First-principles data

| Formula | System | Method | Remark | Mass-weighted atomic displacement between the relaxed +1 and 0 charge states [amu^½ Å] | Largest atomic displacement between the +1 and 0 charge states [Å] |
|---|---|---|---|---|---|
| monoclinic hafnium oxide | substitutional N on the O site (N_O), 3-coordinate O site, mean O–Hf bond length 2.08 Å, spin-only moments 0 μB (charge +1) and 1 μB (charge 0) | HSE | one charge is never the lowest (negative U) | 6.11 | 0.85 |